Simulation summary

Compound  Space group  System  Theory  Remark  Result
monoclinic Nb₂Te₂Se  C2/m, monoclinic  (100) slab  DFT-LDA  -  electron work function 4.62 eV
cubic LiTl₅O₈  F-43m, cubic  (210) slab  r2SCAN meta-GGA  -  surface energy per unit area 0.72 J m-2
tetragonal Na₅Nd₄Ge₄O₁₆F  I-4, tetragonal  -  r2SCAN+rVV10  -  K_0 95 GPa
monoclinic Sc₂GeO₅  C2/c, monoclinic  (023) slab  r2SCAN+rVV10  -  surface energy per unit area 1.33 J m-2
tetragonal Hf₂Pd₃Au  P4mm, tetragonal  without spin polarization  r2SCAN meta-GGA  -  E_f -0.82 eV atom⁻¹
wurtzite cadmium sulphide  -  -  a calculation of effective masses (r2SCAN on HSE06's structure, without spin-orbit coupling)  -  separation ΔE between the top valence band and the next lower band at the hole band edge 0.00 eV
zircon lutetium orthovanadate  -  -  r2SCANh  -  electronic part of the relative permittivity (ε_el) 3.94; lowest optical phonon frequency ω_opt(Γ) 100 cm-1; ω_max(Γ) with LO–TO splitting 992 cm-1
rhombohedral C60 polymer (carbon)  -  -  strained cells' stresses (r2SCAN+rVV10)  -  input longitudinal modulus for the AMSET calculation 110 GPa
NaCrSi2O6  C2/c  (110) surface  r2SCAN+U  -  ionization potential (IP) 6.20 eV
tetragonal CuHg₂AlS₄  I-42m, tetragonal  -  a fit to the RPA's screening (on r2SCAN's bands)  -  range-separation parameter of the model dielectric function 1.25 Å⁻¹
orthorhombic ScReSi  Pnma, orthorhombic  -  r2SCAN, for the best-conducting or the mean polarisation  above a zero of ε1 at 0.66 eV that is too damped to count  first plasmon energy E_p (best-conducting or mean polarisation) 19.73 eV
monoclinic CsHg₂Br₅  P2₁/m, monoclinic  -  r2SCAN+rVV10  -  E_f -0.95 eV atom⁻¹
CrP2O7  P21/c  -  r2SCAN+U  -  Debye sound velocity 4.17 km s⁻¹; maximum speed of sound in any direction 8.01 km s⁻¹; minimum acoustic velocity v_min over all propagation directions 2.50 km s⁻¹; characteristic acoustic impedance of the polycrystalline material 21.1 MRayl; Cahill minimum thermal conductivity κ_min at 300 K 1.24 W m⁻¹ K⁻¹
hexagonal Ta₂BS  P6₃/mmc, hexagonal  (0001) slab  r2SCAN meta-GGA  -  surface energy per unit area 1.27 J m-2
Cu2BeGeTe4  I-4  -  r2SCAN meta-GGA  -  aa component of the lattice thermal conductivity tensor at 300 K (BTE with r2SCAN force constants) 11.98 W m⁻¹ K⁻¹; κ_lat,b (300 K, BTE, r2SCAN) 11.98 W m⁻¹ K⁻¹; κ_ph ∥ c (300 K, BTE, r2SCAN) 10.90 W m⁻¹ K⁻¹; phonon mean free path at which the normalized cumulative κ_L reaches 0.5 (BTE with r2SCAN, T = 300 K) 158.2 nm; directionally averaged lattice thermal conductivity κ_l at 300 K for a monoisotopic composition (Peierls–Boltzmann equation, r2SCAN) 11.96 W m⁻¹ K⁻¹; 4ph share of heat-carrying phonon scattering at T = 300 K in r2SCAN 12.7 %
orthorhombic Y₂AsO  Pmmn, orthorhombic  -  r2SCAN, from the Fermi surface  -  direction-averaged plasma frequency 2.23 eV
hexagonal KPd₃Tl₂  P6/mmm, hexagonal  -  r2SCAN meta-GGA  -  total magnetic moment per atom 0.00 μB per atom
orthorhombic Sc₄GeTe₃  Cmmm, orthorhombic  -  r2SCAN meta-GGA  -  average interband ε_2 from 800 to 2500 nm 7.9; average 700–1350 nm optical absorption per particle volume for a small spherical nanoparticle in water 8.7 μm² per μm³; average 400–700 nm optical absorption per particle volume for a small spherical nanoparticle in water 14.7 μm² per μm³
monoclinic CaPb₂O₂Cl₂  C2/m, monoclinic  -  HSE06 hybrid DFT  -  theoretical minimum direct energy gap 3.52 eV
rhombohedral Ti₄CN₃  R-3m, rhombohedral  -  r2SCAN meta-GGA  -  ρ(300 K) for 8 nm × 8 nm wire from r2SCAN 26.9 μΩ-cm
hexagonal TaMoSe₄  P-6m2, hexagonal  -  rev-vdW-DF2  -  E_f -0.73 eV atom⁻¹
perovskite lanthanum tungsten nitride  -  carriers: holes  HSE06 with spin-orbit coupling where it matters, at 300 K  -  HSE06 hole DOS mass 3.06 m₀
tetragonal PrCr₂Si₂C  P4/mmm, tetragonal  -  r2SCAN meta-GGA  4f moments left out  total magnetic moment per atom 0.00 μB per atom
B2 NiIn  -  -  r2SCAN meta-GGA  -  D_calc 9.54 g cm⁻³; decomposition energy (negative if stable) 106 meV atom⁻¹; cohesion energy 3.64 eV atom⁻¹; N(E_F) 0.43 per eV per atom